Simulation summary

At the PET-OMAD-S (machine-learned potential) level, PdAuGe₂ (Pmn2₁, no. 31) shows a bulk modulus B_0 of 120 GPa.

At the MACE-MPA-0 (machine-learned potential) level, Ta₂TiVC₄ (P2/m, no. 10) shows a bulk modulus B_0 of 320 GPa.

At the MACE-MPA-0 (machine-learned potential) level, Ge₃C (P3m1, no. 156) shows a bulk modulus B_0 of 105 GPa.

According to GFN1-xTB (tight binding), TiSi₃C₄ (P3m1, no. 156) has a bulk modulus B_0 of 189 GPa.

At the r²SCAN level, ThRh₃ (Pm-3m, no. 221) shows a bulk modulus B_0 of 183 GPa.

At the PET-OMat-S (machine-learned potential) level, cubic potassium metaaluminate shows a bulk modulus B_0 of 92 GPa.

According to PET-OMat-S (machine-learned potential), Fe2PtNi (Pmmm) has a bulk modulus B_0 of 177 GPa.

According to PET-OMat-S (machine-learned potential), AlFe₃O₆ (R3, no. 146) has a bulk modulus B_0 of 196 GPa.